{"compound": "reaction Hf(CH3O)(MeCp)2(CH3)* → Hf(CH3O)(MeCp)2(CH2)* + H* on Si-terminated HfSi(210) (axes b < c < a)", "method": "rev-vdW-DF2", "stretched C-H bond length in the TS geometry (bond breaking) [Å]": 1.77, "magnitude of the imaginary vibrational wavenumber at the saddle point, slab kept rigid [cm-1]": 1023, "net adsorbate charge at the transition state from Bader analysis [e]": -0.68, "change in forward activation energy on including zero-point energy [eV]": -0.19}
{"compound": "reaction Rh(CH2CHCH2)(CO)2* → Rh(CH2CHCH)(CO)2* + H* on Si-terminated MnP-type RhSi(011) (axes b < a < c) precovered with 3.8 CH2CHCH2 per nm²", "system": "surface cell area 1.58 nm²", "method": "rev-vdW-DF2", "remark": "the layer has a lower arrangement that the search missed; the barrier may be far too high, as the path may not begin at the reactant's lowest pose; the barrier may be too low, as DFT didn't follow the whole path", "stretched C-H bond length in the TS geometry (bond breaking) [Å]": 1.77, "magnitude of the imaginary vibrational wavenumber at the saddle point, slab kept rigid [cm-1]": 725, "net adsorbate charge at the transition state from Bader analysis [e]": -1.43, "change in forward activation energy on including zero-point energy [eV]": -0.19}
{"compound": "reaction CH* → C* + H* on Si-terminated tetragonal WSi2(112) precovered with 12.1 O per nm²", "system": "surface cell area 1.24 nm²", "method": "rev-vdW-DF2", "remark": "the surface itself rearranges; the layer rearranges into a higher form than its reference, and a lower one may exist; may include a further rebuilding of the surface", "stretched C-H bond length in the TS geometry (bond breaking) [Å]": 1.90, "magnitude of the imaginary vibrational wavenumber at the saddle point, slab kept rigid [cm-1]": 296, "net adsorbate charge at the transition state from Bader analysis [e]": -1.87, "change in forward activation energy on including zero-point energy [eV]": -0.13}
{"compound": "the reaction RhCp(CO)2* → Rh(cyclo[CCHCHCHCH])(CO)2* + H* on Rh(211) precovered with 7.9 NH per nm²", "system": "1.78 nm² cell", "method": "rev-vdW-DF2", "remark": "the barrier may be too low, as DFT didn't follow the whole path; DFT didn't follow the whole path; the saddle is mainly another motion than the bond's breaking", "stretched C-H bond length in the TS geometry (bond breaking) [Å]": 2.15, "magnitude of the imaginary vibrational wavenumber at the saddle point, slab kept rigid [cm-1]": 223, "net adsorbate charge at the transition state from Bader analysis [e]": -0.70, "change in forward activation energy on including zero-point energy [eV]": -0.08}
{"compound": "reaction Mo(C6H6)2* → Mo(cyclo[CCHCHCHCHCH])(C6H6)* + H* on Si-terminated tetragonal MoSi2(112) precovered with 4.8 H per nm²", "system": "surface cell area 1.65 nm²", "method": "rev-vdW-DF2", "remark": "the surface itself rearranges", "stretched C-H bond length in the TS geometry (bond breaking) [Å]": 1.45, "magnitude of the imaginary vibrational wavenumber at the saddle point, slab kept rigid [cm-1]": 1134, "net adsorbate charge at the transition state from Bader analysis [e]": -0.16, "change in forward activation energy on including zero-point energy [eV]": -0.18}
{"compound": "cyclo[CCH(O)CHCHCH]_ads → cyclo[C(O)CCHCHCH]_ads + H_ads at the copper (111) surface", "method": "rev-vdW-DF2", "stretched C-H bond length in the TS geometry (bond breaking) [Å]": 1.53, "magnitude of the imaginary vibrational wavenumber at the saddle point, slab kept rigid [cm-1]": 798, "net adsorbate charge at the transition state from Bader analysis [e]": -0.95, "change in forward activation energy on including zero-point energy [eV]": -0.18}
{"compound": "reaction tmm* → CH2C(CH)CH2* + H* on Al/Cu-terminated η2-CuAl(001) (axes b < c < a)", "system": "tmm: trimethylenemethane", "method": "rev-vdW-DF2", "stretched C-H bond length in the TS geometry (bond breaking) [Å]": 1.94, "magnitude of the imaginary vibrational wavenumber at the saddle point, slab kept rigid [cm-1]": 834, "net adsorbate charge at the transition state from Bader analysis [e]": -1.72, "change in forward activation energy on including zero-point energy [eV]": -0.18}
{"compound": "step (CH3)3CNH2* + O* → CH3C(CH2)(CH3)NH2* + OH* on Mo(110) with a preadsorbed O coverage of 10.7 nm⁻²", "system": "surface cell area 1.12 nm²", "method": "rev-vdW-DF2", "remark": "the layer has a lower arrangement that the search missed; the layer rearranges into a higher form than its reference, and a lower one may exist", "stretched C-H bond length in the TS geometry (bond breaking) [Å]": 1.48, "forming H-O bond distance at the TS [Å]": 1.19, "magnitude of the imaginary vibrational wavenumber at the saddle point, slab kept rigid [cm-1]": 1226, "net adsorbate charge at the transition state from Bader analysis [e]": -0.78, "change in forward activation energy on including zero-point energy [eV]": -0.16}
{"compound": "cyclo[C(CH2)CCCHCH(O)]_ads → cyclo[C(CH)CCCHCH(O)]_ads + H_ads at the iridium (100) surface", "method": "rev-vdW-DF2", "stretched C-H bond length in the TS geometry (bond breaking) [Å]": 1.59, "magnitude of the imaginary vibrational wavenumber at the saddle point, slab kept rigid [cm-1]": 905, "net adsorbate charge at the transition state from Bader analysis [e]": -1.04, "change in forward activation energy on including zero-point energy [eV]": -0.16}
{"compound": "Ti(CH3)Cl3* → Ti(CH2)Cl3* + H* over Al-terminated Al3Ti(110) in the presence of 5.7 C2H5 per nm²", "system": "surface cell area 1.4 nm²", "method": "rev-vdW-DF2", "remark": "the layer rearranges into a higher form than its reference, and a lower one may exist; a lower path may have been missed", "stretched C-H bond length in the TS geometry (bond breaking) [Å]": 1.67, "magnitude of the imaginary vibrational wavenumber at the saddle point, slab kept rigid [cm-1]": 1208, "change in forward activation energy on including zero-point energy [eV]": -0.19}
{"compound": "conversion of the ethyl ligand to ethylidene, Ru(C2H5)Cp(CO)2* → Ru(CH3CH)Cp(CO)2* + H*, on Ru(10-15) bearing 4.1 C2H5 per nm²", "system": "surface cell area 1.69 nm²", "method": "rev-vdW-DF2", "stretched C-H bond length in the TS geometry (bond breaking) [Å]": 1.45, "magnitude of the imaginary vibrational wavenumber at the saddle point, slab kept rigid [cm-1]": 663, "net adsorbate charge at the transition state from Bader analysis [e]": -1.05, "change in forward activation energy on including zero-point energy [eV]": -0.10}
{"compound": "CH2N* → HCN* + H* on Pt(111)", "method": "rev-vdW-DF2", "stretched C-H bond length in the TS geometry (bond breaking) [Å]": 1.37, "magnitude of the imaginary vibrational wavenumber at the saddle point, slab kept rigid [cm-1]": 589, "net adsorbate charge at the transition state from Bader analysis [e]": -0.27, "change in forward activation energy on including zero-point energy [eV]": -0.17}
{"compound": "C2H2(ads) → CHC(ads) + H(ads) on Al-terminated Ni2Al3(10-11)", "method": "rev-vdW-DF2", "stretched C-H bond length in the TS geometry (bond breaking) [Å]": 1.86, "magnitude of the imaginary vibrational wavenumber at the saddle point, slab kept rigid [cm-1]": 689, "net adsorbate charge at the transition state from Bader analysis [e]": -2.82, "change in forward activation energy on including zero-point energy [eV]": -0.15}
{"compound": "the reaction ScCp2Cl* → Sc(cyclo[CCHCHCHCH])CpCl* + H* on Al/Sc-terminated Al3Sc(111) precovered with 3.4 CH3CH(CH2)CH3 per nm²", "system": "2.03 nm² cell", "method": "rev-vdW-DF2", "stretched C-H bond length in the TS geometry (bond breaking) [Å]": 1.47, "magnitude of the imaginary vibrational wavenumber at the saddle point, slab kept rigid [cm-1]": 1267, "net adsorbate charge at the transition state from Bader analysis [e]": -0.95, "change in forward activation energy on including zero-point energy [eV]": -0.19}
{"compound": "reaction Co(acac)3* → Co(CH3C(O)CHC(CH2)O)(acac)2* + H* on Co/Si-terminated CoSi(100) precovered with 1.3 acac per nm²", "system": "1.56 nm² cell, acac: acetylacetonate", "method": "rev-vdW-DF2", "stretched C-H bond length in the TS geometry (bond breaking) [Å]": 1.68, "magnitude of the imaginary vibrational wavenumber at the saddle point, slab kept rigid [cm-1]": 600, "net adsorbate charge at the transition state from Bader analysis [e]": -1.10, "change in forward activation energy on including zero-point energy [eV]": -0.15}
{"compound": "reaction Ni(CH2CHCH2)2* → Ni(CH2CHCH2)(CH2CCH2)* + H* on Ni-terminated δ-Ni2Si(100) (axes b < a < c) precovered with 2.9 N(CH3)2 per nm²", "system": "surface cell area 1.05 nm²", "method": "rev-vdW-DF2", "remark": "the layer rearranges into a higher form than its reference, and a lower one may exist", "stretched C-H bond length in the TS geometry (bond breaking) [Å]": 1.52, "magnitude of the imaginary vibrational wavenumber at the saddle point, slab kept rigid [cm-1]": 828, "net adsorbate charge at the transition state from Bader analysis [e]": -0.45, "change in forward activation energy on including zero-point energy [eV]": -0.14}